Compound; Symmetry; System; Functional; Remark; Result
tetragonal PtAgCu₆; P4/mmm; Au_{Ag}, 1/4 substitution; r2SCAN; -; "lattice constant a 3.710 Å; lattice constant c 7.392 Å; mean distance from the doped site to its 12 nearest neighbours 2.636 Å; change in volume per atom 0.070 %"
(101̄0)-oriented hexagonal Li₂IrSi₃ surface; P6₃/mmc; film thickness 8.6 Å; HSE06; doubtful: it includes the strain energy of another functional's geometry; surface energy 1.03 J/m²
Y2PtSi3; P6/mmm; Sb substituting for Si, 1 in 12; r2SCAN; -; "lattice constant a 8.174 Å; lattice constant c 4.144 Å; mean distance from the doped site to its 3 nearest neighbours 2.525 Å; change in volume per atom 2.554 %"
tetragonal ordered ScTa₀.₅Nb₀.₅O₄; I4̄; -; PBEsol; doubtful: the cell and its end members may not have kept one structure; energy of mixing from ScNbO4 and ScTaO4 in the I41/a structure 0.262 meV/atom